Compound; Symmetry; Case; Theory; Remark; Result
Ba4Se3S; R-3m; electrons; HSE06 + spin-orbit coupling; -; thermoelectric power at 300 K and a carrier density of 1e+21 cm⁻³ -26 uV/K
Heusler LiAg2In; Fm-3m; electrons in the conduction band; HSE06 + spin-orbit coupling; -; "thermoelectric power at 300 K and a carrier density of 1e+18 cm⁻³ 0 uV/K; thermoelectric power at 300 K and a carrier density of 1e+19 cm⁻³ 0 uV/K; thermoelectric power at 300 K and a carrier density of 1e+20 cm⁻³ 0 uV/K; thermoelectric power at 300 K and a carrier density of 1e+21 cm⁻³ 0 uV/K"
Mg2Ir5AlB2 (magnesium iridium aluminum boride); P4/mbm; electrons in the conduction band; r²SCAN + spin-orbit coupling; The undoped crystal's own electrons and holes change the coefficient by 10 μV/K or more up to 10²¹ per cm³ at 300 K, up to 10²¹ at 600 K and up to 10²¹ at 900 K, and the second set's often at heavier doping and lower temperature too. Those values, of which some even have their sign reversed, hang on the overlap, and on giving electrons and holes the same relaxation time. r2SCAN can close a real gap; "thermoelectric power at 300 K and a carrier density of 1e+18 cm⁻³ 6 uV/K; thermoelectric power at 300 K and a carrier density of 1e+19 cm⁻³ 6 uV/K; thermoelectric power at 300 K and a carrier density of 1e+20 cm⁻³ 6 uV/K"
CrVO4-type thallic phosphate; -; mobile holes (h⁺); HSE06 + spin-orbit coupling; -; "thermoelectric power at 300 K and a carrier density of 1e+18 cm⁻³ 620 uV/K; thermoelectric power at 300 K and a carrier density of 1e+19 cm⁻³ 423 uV/K; thermoelectric power at 300 K and a carrier density of 1e+20 cm⁻³ 236 uV/K; thermoelectric power at 300 K and a carrier density of 1e+21 cm⁻³ 89 uV/K"
BaAgBiTe3 (barium silver bismuth telluride); P21/m; mobile holes (h⁺); r²SCAN + spin-orbit coupling; The undoped crystal's own electrons and holes change the coefficient by 10 μV/K or more up to 10¹⁸ per cm³ at 300 K, up to 10¹⁹ at 600 K and up to 10²⁰ at 900 K, and the second set's often at heavier doping and lower temperature too. Those values, of which some even have their sign reversed, hang on the gap, and on giving electrons and holes the same relaxation time. r2SCAN usually makes a gap too narrow. HSE06 gives these bands a gap of 0.54 eV; thermoelectric power at 300 K and a carrier density of 1e+21 cm⁻³ 6 uV/K
SrCuSbTe3; P21/m; mobile holes (h⁺); HSE06 + spin-orbit coupling; -; thermoelectric power at 300 K and a carrier density of 1e+21 cm⁻³ 27 uV/K
Sr-Ir-In compound SrIrIn4; Pmma; electrons in the conduction band; r²SCAN + spin-orbit coupling; The undoped crystal's own electrons and holes change the coefficient by 10 μV/K or more up to 10²¹ per cm³ at 300 K, up to 10²¹ at 600 K and up to 10²¹ at 900 K, and the second set's often at heavier doping and lower temperature too. Those values, of which some even have their sign reversed, hang on the overlap, and on giving electrons and holes the same relaxation time; "thermoelectric power at 300 K and a carrier density of 1e+18 cm⁻³ 2 uV/K; thermoelectric power at 300 K and a carrier density of 1e+19 cm⁻³ 2 uV/K"
LaNb7O19 (lanthanum niobium oxide); P321; mobile holes (h⁺); HSE06 + spin-orbit coupling; -; "thermoelectric power at 300 K and a carrier density of 1e+18 cm⁻³ 575 uV/K; thermoelectric power at 300 K and a carrier density of 1e+19 cm⁻³ 379 uV/K; thermoelectric power at 300 K and a carrier density of 1e+20 cm⁻³ 199 uV/K; thermoelectric power at 300 K and a carrier density of 1e+21 cm⁻³ 16 uV/K"
trirubidium arsenide (Rb3As); P63/mmc; mobile holes (h⁺); r²SCAN + spin-orbit coupling; The undoped crystal's own electrons and holes change the coefficient by 10 μV/K or more up to 10¹⁹ per cm³ at 300 K, up to 10²⁰ at 600 K and up to 10²¹ at 900 K, and the second set's often at heavier doping and lower temperature too. Those values, of which some even have their sign reversed, hang on the gap, and on giving electrons and holes the same relaxation time. r2SCAN usually makes a gap too narrow. HSE06 gives these bands a gap of 0.39 eV; thermoelectric power at 300 K and a carrier density of 1e+18 cm⁻³ -120 uV/K
K2PdS2 (potassium palladium sulfide); Immm; mobile holes (h⁺); HSE06 + spin-orbit coupling; -; "thermoelectric power at 300 K and a carrier density of 1e+18 cm⁻³ 714 uV/K; thermoelectric power at 300 K and a carrier density of 1e+19 cm⁻³ 516 uV/K; thermoelectric power at 300 K and a carrier density of 1e+20 cm⁻³ 319 uV/K; thermoelectric power at 300 K and a carrier density of 1e+21 cm⁻³ 135 uV/K"
Mg2Ir5B2As; P4/mbm; holes; r²SCAN + spin-orbit coupling; The undoped crystal's own electrons and holes change the coefficient by 10 μV/K or more up to 10²¹ per cm³ at 300 K, up to 10²¹ at 600 K and up to 10²¹ at 900 K, and the second set's often at heavier doping and lower temperature too. Those values, of which some even have their sign reversed, hang on the overlap, and on giving electrons and holes the same relaxation time. r2SCAN can close a real gap; thermoelectric power at 300 K and a carrier density of 1e+21 cm⁻³ -2 uV/K
delafossite LaCuO2; R-3m; holes; HSE06 + spin-orbit coupling; -; "thermoelectric power at 300 K and a carrier density of 1e+18 cm⁻³ 780 uV/K; thermoelectric power at 300 K and a carrier density of 1e+19 cm⁻³ 582 uV/K; thermoelectric power at 300 K and a carrier density of 1e+20 cm⁻³ 384 uV/K; thermoelectric power at 300 K and a carrier density of 1e+21 cm⁻³ 190 uV/K"
FeSn2(CN)6; P-3; mobile holes (h⁺); HSE06 + spin-orbit coupling; -; "thermoelectric power at 300 K and a carrier density of 1e+18 cm⁻³ 666 uV/K; thermoelectric power at 300 K and a carrier density of 1e+19 cm⁻³ 470 uV/K; thermoelectric power at 300 K and a carrier density of 1e+20 cm⁻³ 284 uV/K; thermoelectric power at 300 K and a carrier density of 1e+21 cm⁻³ 138 uV/K"
HfGeTe; P4/nmm; holes; HSE06 + spin-orbit coupling; -; "thermoelectric power at 300 K and a carrier density of 1e+18 cm⁻³ 2 uV/K; thermoelectric power at 300 K and a carrier density of 1e+19 cm⁻³ 2 uV/K; thermoelectric power at 300 K and a carrier density of 1e+20 cm⁻³ 1 uV/K; thermoelectric power at 300 K and a carrier density of 1e+21 cm⁻³ -4 uV/K"
C4H2KN3O; P21/c; electrons in the conduction band; r²SCAN + spin-orbit coupling; The electrons are so heavy that they may hop rather than move in bands, which the calculation assumes; "thermoelectric power at 300 K and a carrier density of 1e+18 cm⁻³ -725 uV/K; thermoelectric power at 300 K and a carrier density of 1e+19 cm⁻³ -527 uV/K; thermoelectric power at 300 K and a carrier density of 1e+20 cm⁻³ -330 uV/K; thermoelectric power at 300 K and a carrier density of 1e+21 cm⁻³ -138 uV/K"
BiSb3Te3S3; Cm; mobile holes (h⁺); r²SCAN + spin-orbit coupling; The undoped crystal's own electrons and holes change the coefficient by 10 μV/K or more up to 10¹⁸ per cm³ at 300 K, up to 10¹⁹ at 600 K and up to 10¹⁹ at 900 K, and the second set's often at heavier doping and lower temperature too. Those values hang on the gap, and on giving electrons and holes the same relaxation time. r2SCAN usually makes a gap too narrow. HSE06 gives these bands a gap of 0.27 eV; thermoelectric power at 300 K and a carrier density of 1e+21 cm⁻³ 40 uV/K
Ta3S2 (tantalum sulfide); Aem2; mobile holes (h⁺); r²SCAN + spin-orbit coupling; The undoped crystal's own electrons and holes change the coefficient by 10 μV/K or more up to 10²⁰ per cm³ at 300 K, up to 10²⁰ at 600 K and up to 10²¹ at 900 K, and the second set's often at heavier doping and lower temperature too. Those values hang on the overlap, and on giving electrons and holes the same relaxation time. r2SCAN can close a real gap; thermoelectric power at 300 K and a carrier density of 1e+18 cm⁻³ 6 uV/K
NiHf2S4; Cm; holes; HSE06 + spin-orbit coupling; -; "thermoelectric power at 300 K and a carrier density of 1e+18 cm⁻³ 475 uV/K; thermoelectric power at 300 K and a carrier density of 1e+19 cm⁻³ 283 uV/K; thermoelectric power at 300 K and a carrier density of 1e+20 cm⁻³ 129 uV/K; thermoelectric power at 300 K and a carrier density of 1e+21 cm⁻³ 50 uV/K"
La-Zn-Sn compound LaZnSn; P63/mmc; mobile holes (h⁺); HSE06 + spin-orbit coupling; -; thermoelectric power at 300 K and a carrier density of 1e+21 cm⁻³ 5 uV/K
magnesium sulphide (MgS); R3m; mobile holes (h⁺); HSE06 + spin-orbit coupling; -; "thermoelectric power at 300 K and a carrier density of 1e+18 cm⁻³ 563 uV/K; thermoelectric power at 300 K and a carrier density of 1e+19 cm⁻³ 367 uV/K; thermoelectric power at 300 K and a carrier density of 1e+20 cm⁻³ 189 uV/K; thermoelectric power at 300 K and a carrier density of 1e+21 cm⁻³ 91 uV/K"
sulfuric anhydride (SO3); P21/c; electrons in the conduction band; HSE06 + spin-orbit coupling; -; thermoelectric power at 300 K and a carrier density of 1e+21 cm⁻³ -23 uV/K
C6H6AgBF4N4; Pc; mobile holes (h⁺); HSE06 + spin-orbit coupling; -; thermoelectric power at 300 K and a carrier density of 1e+21 cm⁻³ 53 uV/K
Li6WN4; P42/nmc; electrons; HSE06 + spin-orbit coupling; -; "thermoelectric power at 300 K and a carrier density of 1e+18 cm⁻³ -645 uV/K; thermoelectric power at 300 K and a carrier density of 1e+19 cm⁻³ -448 uV/K; thermoelectric power at 300 K and a carrier density of 1e+20 cm⁻³ -258 uV/K; thermoelectric power at 300 K and a carrier density of 1e+21 cm⁻³ -113 uV/K"
Zn2Ti3O8 (zinc titanium oxide); P4332; electrons in the conduction band; r²SCAN + spin-orbit coupling; -; thermoelectric power at 300 K and a carrier density of 1e+21 cm⁻³ -32 uV/K
enstatite (magnesium metasilicate); -; electrons in the conduction band; HSE06; -; "thermoelectric power at 300 K and a carrier density of 1e+18 cm⁻³ -386 uV/K; thermoelectric power at 300 K and a carrier density of 1e+19 cm⁻³ -197 uV/K; thermoelectric power at 300 K and a carrier density of 1e+20 cm⁻³ -61 uV/K"
zinc(II) sulfide (ZnS); P3m1; mobile holes (h⁺); HSE06 + spin-orbit coupling; -; "thermoelectric power at 300 K and a carrier density of 1e+18 cm⁻³ 542 uV/K; thermoelectric power at 300 K and a carrier density of 1e+19 cm⁻³ 346 uV/K; thermoelectric power at 300 K and a carrier density of 1e+20 cm⁻³ 172 uV/K; thermoelectric power at 300 K and a carrier density of 1e+21 cm⁻³ 61 uV/K"
CsOH; Pnma; electrons; HSE06 + spin-orbit coupling; -; "thermoelectric power at 300 K and a carrier density of 1e+18 cm⁻³ -366 uV/K; thermoelectric power at 300 K and a carrier density of 1e+19 cm⁻³ -180 uV/K; thermoelectric power at 300 K and a carrier density of 1e+20 cm⁻³ -69 uV/K; thermoelectric power at 300 K and a carrier density of 1e+21 cm⁻³ -34 uV/K"
Ba2LaAuO6 (barium lanthanum gold oxide); Fm-3m; mobile holes (h⁺); HSE06 + spin-orbit coupling; -; "thermoelectric power at 300 K and a carrier density of 1e+18 cm⁻³ 726 uV/K; thermoelectric power at 300 K and a carrier density of 1e+19 cm⁻³ 528 uV/K; thermoelectric power at 300 K and a carrier density of 1e+20 cm⁻³ 331 uV/K; thermoelectric power at 300 K and a carrier density of 1e+21 cm⁻³ 147 uV/K"
AlTi4N3 MAX phase; -; electrons in the conduction band; r²SCAN + spin-orbit coupling; The undoped crystal's own electrons and holes change the coefficient by 10 μV/K or more up to 10²¹ per cm³ at 300 K, up to 10²¹ at 600 K and up to 10²¹ at 900 K, and the second set's often at heavier doping and lower temperature too. Those values hang on the overlap, and on giving electrons and holes the same relaxation time. r2SCAN can close a real gap. HSE06 gives these bands no gap; "thermoelectric power at 300 K and a carrier density of 1e+18 cm⁻³ -8 uV/K; thermoelectric power at 300 K and a carrier density of 1e+19 cm⁻³ -8 uV/K"
bismuth(V) fluoride (BiF5); I4/m; mobile holes (h⁺); HSE06 + spin-orbit coupling; The holes are so heavy that they may hop rather than move in bands, which the calculation assumes; "thermoelectric power at 300 K and a carrier density of 1e+18 cm⁻³ 846 uV/K; thermoelectric power at 300 K and a carrier density of 1e+19 cm⁻³ 647 uV/K; thermoelectric power at 300 K and a carrier density of 1e+20 cm⁻³ 449 uV/K; thermoelectric power at 300 K and a carrier density of 1e+21 cm⁻³ 251 uV/K"
Sr2Sn3O8 (strontium tin oxide); C2/m; mobile holes (h⁺); HSE06 + spin-orbit coupling; -; "thermoelectric power at 300 K and a carrier density of 1e+18 cm⁻³ 732 uV/K; thermoelectric power at 300 K and a carrier density of 1e+19 cm⁻³ 534 uV/K; thermoelectric power at 300 K and a carrier density of 1e+20 cm⁻³ 335 uV/K; thermoelectric power at 300 K and a carrier density of 1e+21 cm⁻³ 141 uV/K"
Na2BeB2O5; C2/c; holes; HSE06 + spin-orbit coupling; The holes are so heavy that they may hop rather than move in bands, which the calculation assumes; "thermoelectric power at 300 K and a carrier density of 1e+18 cm⁻³ 792 uV/K; thermoelectric power at 300 K and a carrier density of 1e+19 cm⁻³ 593 uV/K; thermoelectric power at 300 K and a carrier density of 1e+20 cm⁻³ 395 uV/K; thermoelectric power at 300 K and a carrier density of 1e+21 cm⁻³ 199 uV/K"